- amorphous InGaZnO4 (cooled at 3 K/ps), O atom (neighbours Ga at 1.87 Å (which has 5 O), Zn at 2.05 Å (4 O), In at 2.14 Å (6 O), Zn at 2.17 Å (5 O); 3.65 Å from the defect) at interstitial H (charge -1; as H on metal; nearest metals In at 1.9 Å, Zn at 1.9 Å, Zn at 2.5 Å, In at 3.2 Å and In at 3.3 Å): r²SCAN (remark: such values missed their lab check; a learned potential made the glass; usually not the lowest form at this charge; includes a lasting rearrangement of the glass; the sign means little, as η is near 1) C_Q (e²qQ/h) of ¹⁷O 3.49 MHz, asymmetry ηQ of the quadrupole coupling tensor 0.91